First-principles data

Task: estimate the r2SCAN meta-GGA result for a Ga atom (bonded to 5 O; to 4 O without the defect; 2.61 Å from the defect) at interstitial H (charge +1; as a hydroxyl; nearest metals Ga at 2.5 Å, In at 2.6 Å, Ga at 2.6 Å, In at 2.7 Å and In at 2.8 Å) in amorphous In-Ga-Zn oxide (In:Ga:Zn = 3:2:1) (remark: such values missed their lab check; a learned potential made the glass; the sign means little, as η is near 1).
Answer: quadrupole coupling C_Q of ⁷¹Ga 7.0 MHz and field-gradient asymmetry η 1

Q: What does r²SCAN-D4/SMD//B3LYP-D4 with no outer waters give for the aqueous conversion of [ReO3(C2H4NO2)(H2O)] (distorted octahedral, singlet, ligand bound by 1 amine N and 1 carboxyl O) to [ReO3(C2H4NO2)] (trigonal bipyramidal, singlet, ligand bound by 1 amine N and 1 carboxyl O) (balanced by liquid water; ligand, in any protonation state: glycinate) (remark: not checked against measurements)?
A: The standard Gibbs energy change at 25 °C is 15.7 kJ/mol.

Q: What does r²SCAN on r²SCAN+rVV10 geometries give for a C atom (in CH3; bonded to 3 H, and to Si of the surface) of reacted InMe3 (split into CH3In (on Ge and Si), CH3 (on Ge) and CH3 (on Si)) on clean, dimerized Si<sub>0.5</sub>Ge<sub>0.5</sub>(100) with p(2x2) dimer buckling (at a coverage of 0.82/nm²) (remark: one random arrangement of the alloy; other products may be lower)?
A: The Bader charge of C (ground state) is -0.69 e, the Bader charge of C (with the core hole, counting its charge) is -1.35 e and the adsorbate's gain of Bader electrons with the core hole (which overstates the charge transfer) is 0.22.

Q: What does rev-vdW-DF2 give for adsorbed atomic H on Si-terminated CoSi<sub>2</sub>(111) precovered with CH<sub>3</sub> at 5.4 × 10¹⁴ cm⁻² (A = 1.12 nm²) (remark: this method missed its lab check on clean surfaces; the surface itself rearranges)?
A: The formation energy (against H2(g)) is -0.49 eV and the change in adsorption energy from the clean surface (positive if weaker) is -0.13 eV.